## Bi$_2$FeScO$_6$ (P4/mmm, #123)
PBEsol+SOC results
remark: doubtful
DOS near E$_F$ (about ±0.2 eV): 0.524 states/eV per atom
highest spin magnetic moment among all atomic sites: 1.886 μ_B

## MnV$_2$Te$_4$ (Cm, #8)
BEEF-vdW results
DOS near E$_F$ (about ±0.2 eV): 0.823 states/eV per atom
spin polarisation in the vicinity of the Fermi level: -5.79 %
highest spin magnetic moment among all atomic sites: 3.245 μ_B

## Nb$_2$W$_3$Sn (Cmmm, #65)
GGA-PBEsol results
DOS near E$_F$ (about ±0.2 eV): 0.601 states/eV per atom

## AuGaSe2 (C2/m), on the lattice of AuAlSe2
rev-vdW-DF2 results
DOS near E$_F$ (about ±0.2 eV): 0.086 states/eV per atom

## Au3In2 (P-3m1)
PBEsol+SOC results
DOS near E$_F$ (about ±0.2 eV): 0.281 states/eV per atom

## Hf$_3$PAs (Cmcm, #63)
r²SCAN results
DOS near E$_F$ (about ±0.2 eV): 0.382 states/eV per atom
G$_{VRH}$: 53.45 GPa
Young's modulus E in the Hill approximation: 142.2 GPa
Hill-averaged Poisson ratio: 0.330
longitudinal sound speed in the polycrystalline material: 4.382 km s⁻¹
transverse acoustic velocity v$_T$ in polycrystalline form: 2.207 km s⁻¹

## MnIrO$_4$ (C2/m, #12)
rVV10 results
DOS near E$_F$ (about ±0.2 eV): 0.482 states/eV per atom
spin polarisation in the vicinity of the Fermi level: 49.47 %
highest spin magnetic moment among all atomic sites: 2.613 μ_B
total energy with respect to the P21 structure: -0.08 meV/atom

## HfTaGe (P4/nmm, #129), at 7.5 GPa
M11-L results
DOS near E$_F$ (about ±0.2 eV): 0.337 states/eV per atom

## CaLi (Pm-3m)
GGA-PBEsol results
DOS near E$_F$ (about ±0.2 eV): 0.940 states/eV per atom
⟨v$_F$⟩: 5.257 10⁵ m/s
G$_{VRH}$: 9.03 GPa
Young's modulus E in the Hill approximation: 23.04 GPa
c$_{11}$: 24.36 GPa
c$_{12}$: 13.49 GPa

## DyLi$_2$Pb (Fm$\bar{3}$m, #225)
PBEsol+U results
DOS near E$_F$ (about ±0.2 eV): 1.411 states/eV per atom
⟨v$_F$⟩: 0.498 10⁵ m/s
spin polarisation in the vicinity of the Fermi level: -89.43 %
highest spin magnetic moment among all atomic sites: 4.041 μ_B

## tetragonal diplatinum silicide, +1% uniaxial strain along [110]
rSCAN results
DOS near E$_F$ (about ±0.2 eV): 0.251 states/eV per atom
⟨v$_F$⟩: 10.51 10⁵ m/s

## CoAgCu2Al6 (P3m1)
LDA results
DOS near E$_F$ (about ±0.2 eV): 0.190 states/eV per atom

## V$_2$Co (I4/mcm, #140)
rMS-RPBEl results
DOS near E$_F$ (about ±0.2 eV): 1.123 states/eV per atom

## TiFe$_2$B$_4$ (Immm, #71)
GGA-PBEsol results
remark: doubtful
DOS near E$_F$ (about ±0.2 eV): 0.659 states/eV per atom

## Cs$_3$OsS$_4$ (I4/mmm, #139)
GGA-PBEsol results
DOS near E$_F$ (about ±0.2 eV): 0.725 states/eV per atom
spin polarisation in the vicinity of the Fermi level: 37.85 %
highest spin magnetic moment among all atomic sites: 0.456 μ_B

## Sr2FeTaO6 (P4/mmm), +3% biaxial strain in the (001) plane, other dimensions held
GGA-PBEsol results
DOS near E$_F$ (about ±0.2 eV): 0.260 states/eV per atom
spin polarisation in the vicinity of the Fermi level: -42.73 %
highest spin magnetic moment among all atomic sites: 3.316 μ_B
strain-induced change in total energy: 25.78 meV/atom
mean in-plane normal stress in the tension-positive convention: 10.67 GPa

## Nb5Mo (P4/mmm), +1.8% shear strain between [001] and [110]
OFR2 results
DOS near E$_F$ (about ±0.2 eV): 1.178 states/eV per atom
strain-induced change in total energy: 0.362 meV/atom
shear stress component: 0.471 GPa

## IrCo$_3$Ag (R3m, #160)
vdW-DF-cx results
DOS near E$_F$ (about ±0.2 eV): 1.267 states/eV per atom
spin polarisation in the vicinity of the Fermi level: -34.71 %
highest spin magnetic moment among all atomic sites: 1.677 μ_B

## CaEuFe$_4$Si$_4$ (Cmmm, #65)
r²SCAN results
remark: doubtful: it relaxed to a cell whose proportions differ from the given one's by over 8%
DOS near E$_F$ (about ±0.2 eV): 0.657 states/eV per atom
spin polarisation in the vicinity of the Fermi level: 51.06 %
highest spin magnetic moment among all atomic sites: 6.653 μ_B

## GePbC (P$\bar{3}$m1, #164)
r2SCAN+rVV10 results
DOS near E$_F$ (about ±0.2 eV): 0.155 states/eV per atom

## epsilon-dititanium nitride (P4$_2$/mnm, #136), +3% shear strain between [110] and [001]
r²SCAN results
DOS near E$_F$ (about ±0.2 eV): 0.454 states/eV per atom
strain-induced change in total energy: 5.310 meV/atom
shear stress component: 4.609 GPa

## SrMgGa$_4$ (P6/mmm, #191)
GGA-PBEsol results
DOS near E$_F$ (about ±0.2 eV): 0.448 states/eV per atom

## Li7Cu (Cmmm), on the lattice of Ag7Cu
AM05 results
DOS near E$_F$ (about ±0.2 eV): 0.419 states/eV per atom

## BaPd$_2$Sb$_2$ (I4/mmm, #139)
SCAN results
DOS near E$_F$ (about ±0.2 eV): 0.404 states/eV per atom